SnGe₃C₂ (112̄0) (#156), 7.2 Å film by GAM (remark: doubtful: it includes the strain energy of another functional's geometry) -> surface energy 0.6 J/m2